{"formula": "AlN", "case": "S–vacancy defect pair (SN–VN), charge +1, spin 1/2, about C1 symmetry, nucleus: Al with 2 N at 1.87 to 1.88 Å and 1 S at 2.27 Å, with the most spin", "xc": "HSE06", "remark": "the isotropic part lacks core polarization", "principal ²⁷Al hyperfine value (smallest in size) [MHz]": 262, "principal ²⁷Al hyperfine value (middle in size) [MHz]": 266, "principal ²⁷Al hyperfine value (largest in size) [MHz]": 331}